{"compound": "Ba₂NiPd₃Sb₄", "space_group": "P4̄m2", "method": "r2SCAN", "ρλ product along the least favorable axis [×10⁻¹⁶ Ω m²]": 76.6}
{"compound": "HgLiO₈Pu₂", "space_group": "Cmmm", "method": "HSE06", "calculated minimum direct band gap [eV]": 0.74}
{"compound": "AsLiRu", "space_group": "P4/nmm", "method": "r2SCAN", "magnitude of e²qQ/h at the Ru site [MHz]": 52.6, "frequency of the uppermost Ru NQR line [MHz]": 15.8, "arsenic electric field gradient (Vzz) [×10²¹ V/m²]": -6.59, "electric field gradient asymmetry η at the arsenic nucleus": 0.00, "magnitude of e²qQ/h at the As site [MHz]": 49.5, "frequency of the uppermost As NQR line [MHz]": 24.8}
{"compound": "La2Rh2PtSi3", "space_group": "Amm2", "method": "r2SCAN", "spectral reflectance R(λ) at 450 nm [%]": 40, "spectral reflectance R(λ) at 550 nm [%]": 44, "spectral reflectance R(λ) at 633 nm [%]": 49, "spectral reflectance R(λ) at 650 nm [%]": 49}
{"compound": "AgPd₄Se₈", "space_group": "F4̄3m", "method": "r2SCAN", "color coordinate L*": 77, "a*": 0.00, "colour coordinate b*": 2, "C*": 2}
{"compound": "Br₆Ga₂InTi", "space_group": "P1̄", "method": "r2SCAN+U+rVV10", "E above hull [meV/atom]": 91, "mass per unit volume [g/cm^3]": 4.68}
{"compound": "MnNi12Si3", "space_group": "P4/mmm", "method": "r2SCAN", "formation energy from the elements [eV per atom]": -0.4}
{"compound": "La₂P₄Pd₃Pt", "space_group": "P4̄m2", "method": "r2SCAN", "bare intraband plasma frequency ħω_p [eV]": 3.85, "minimum principal-axis bare plasma energy ħω_p,min [eV]": 2.65, "ħω of the lowest plasmon [eV]": 16.34, "solar absorptance at zero transmittance [%]": 47, "fraction of daylight transmitted by a 10-nm-thick film [%]": 32, "width of the hyperbolic region [eV]": 0.00}
{"compound": "CsRh(SO4)2", "space_group": "P-3", "method": "r2SCAN with spin–orbit coupling", "VB spin splitting [meV]": 0.00, "VB spin-splitting coefficient α [eV Å]": 0.00, "conduction-electron spin splitting [meV]": 0.00, "spin-splitting strength α in the conduction band [eV Å]": 0.00}
{"compound": "CoH₆KMg", "space_group": "P312", "method": "r2SCAN", "calculated minimum direct band gap [eV]": 2.62}
{"compound": "Ni₂ScSn₂Zr", "space_group": "R3m", "method": "r2SCAN", "plasma energy ħω_p [eV]": 2.61, "rms band velocity at the Fermi level [×10⁵ m/s]": 2.97, "product of resistivity and mean free path [×10⁻¹⁶ Ω m²]": 23.0, "minimum plasma energy ħω_p [eV]": 2.23, "maximum plasma frequency [eV]": 2.78, "resistivity–mean free path product along the best axis [×10⁻¹⁶ Ω m²]": 19.9}
{"compound": "AgCu₃", "space_group": "C2/m", "method": "r2SCAN", "Cu 3d PDOS at EF (states/eV/Cu atom)": 0.093, "Ag 4d PDOS at EF (states/eV/Ag atom)": 0.047}
{"compound": "AgF₄Tl", "space_group": "Cmmm", "method": "r2SCAN", "CBM effective mass [m_0]": 0.56}
{"compound": "Ga₂NiPd₅", "space_group": "Pbam", "method": "r2SCAN", "nickel electric field gradient (Vzz) [×10²¹ V/m²]": 2.98, "electric field gradient asymmetry η at the nickel nucleus": 0.34, "magnitude of e²qQ/h at the Ni site [MHz]": 11.7, "frequency of the uppermost Ni NQR line [MHz]": 5.95, "gallium electric field gradient (Vzz) [×10²¹ V/m²]": 2.25, "electric field gradient asymmetry η at the gallium nucleus": 0.11}
{"compound": "Bi₂Sc₆V", "space_group": "P6̄2m", "method": "r2SCAN", "optical absorption per unit volume of a small spherical particle in water between 400 and 700 nm [μm²/μm³]": 15, "optical absorption per unit volume of a small spherical particle in water between 700 and 1350 nm [μm²/μm³]": 4.8}
{"compound": "Al₃BaMg", "space_group": "I4̄m2", "method": "r2SCAN", "average net Bader charge per Ba atom [e]": 1.14, "average net Bader charge per Mg atom [e]": 1.38, "average net Bader charge per Al atom [e]": -0.84}
{"compound": "CrZn₃Zr₄", "space_group": "P4/mmm", "method": "r2SCAN with spin–orbit coupling", "m_orb(Cr) for M ∥ c [μ_B]": -0.037, "orbital contribution to the Cr magnetic moment with spins oriented along the a axis [μ_B]": -0.028}
{"compound": "Ge₂NbZr₂", "space_group": "P4/mbm", "method": "r2SCAN", "remark": "metallic, and in good metals electrons carry most of the heat", "K/G": 1.55, "longitudinal sound velocity [km/s]": 6.09, "S-wave velocity VS [km/s]": 3.59, "average sound velocity [km/s]": 3.97, "Debye temperature [K]": 447, "lower limit of lattice thermal conductivity [W/m·K]": 1.1}
{"compound": "MgNNi₂Rh", "space_group": "P4/mmm", "method": "r2SCAN", "color coordinate L*": 72, "a*": 2, "colour coordinate b*": 7, "C*": 8}
{"compound": "Ta3SeBr4Cl3", "space_group": "P3m1", "method": "r2SCAN+rVV10 shifted to the HSE06 gap", "refractive index n (λ → ∞)": 2.52, "high-frequency relative permittivity": 6.37, "real part of the complex refractive index at 589 nm": 2.30, "zero-frequency electronic birefringence Δn(0)": 0.370, "optical birefringence at 589 nm": 0.226, "lowest photon energy with direct absorption coefficient α_dir ≥ 1 μm⁻¹ [eV]": 1.64}
{"compound": "C₃Cr₂Ho₂", "space_group": "C2/m", "method": "r2SCAN", "bulk modulus [GPa]": 160}
{"compound": "La₆Mg₂₃Ru", "space_group": "Fm3̄m", "method": "r2SCAN", "formation energy from the elements [eV per atom]": -0.1}
{"compound": "In₂Sr₂Zn", "space_group": "Amm2", "method": "r2SCAN", "ε2^inter(0.5 eV)": 49, "ε2^inter(0.75 eV)": 39, "ε2^inter(1 eV)": 32, "ε2^inter(1.25 eV)": 19, "ε2^inter(1.5 eV)": 13, "ε2^inter(2 eV)": 9.1}
{"compound": "Ag6Zn2Al3", "space_group": "R-3m", "method": "r2SCAN", "calculated electronic band gap [eV]": 0.0}
{"compound": "CuAu3Al2", "space_group": "Imma", "method": "r2SCAN", "minimum Au–Al interatomic distance [Å]": 2.68, "minimum Cu–Au interatomic distance [Å]": 2.72}
{"compound": "Ir₃S₂Te₄", "space_group": "C2/m", "method": "r2SCAN", "sulfur 3p occupation number per atom": 4.5, "normalized first moment of the occupied S 3p projected density of states about EF [eV]": -4.05}
{"compound": "NiRh₂Sb", "space_group": "Pmmn", "method": "r2SCAN", "net magnetization [μB per atom]": 0.2}
{"compound": "Ti6IrBi2", "space_group": "P-62m", "method": "r2SCAN", "rigidity modulus [GPa]": 46.7, "Young's modulus of elasticity [GPa]": 122, "Poisson's coefficient ν": 0.31, "mass per unit volume [g/cm^3]": 8.72, "hydrostatic bulk modulus [GPa]": 107, "elastic anisotropy (universal index)": 0.52}
{"compound": "AgGdTl", "space_group": "P6̄m2", "method": "r2SCAN", "Gd-site μ_spin magnitude (incl. SOC) [μ_B]": 7.26, "net spin magnetisation including spin-orbit coupling [μB per formula unit]": 7.48}
{"compound": "Ba6Bi2NF", "space_group": "Fm-3m", "method": "r2SCAN+rVV10", "DOS at the Fermi level [per eV per atom]": 0.58}
{"compound": "SrNi5Sb2", "space_group": "Immm", "method": "r2SCAN", "real permittivity ε′ at 633 nm": -5.7, "ε2 at 633 nm": 11}
{"compound": "CsF₁₂K₂V₃", "space_group": "P1̄", "method": "HSE06", "calculated minimum direct band gap [eV]": 3.33}